First-principles data

Within DFT-r2SCAN, Nb5Mo4Ni in P4/mmm is found to have a Bader partial charge averaged over Nb sites of 0.65 e, a Bader partial charge averaged over Mo sites of -0.58 e and a Bader partial charge averaged over Ni sites of -0.94 e.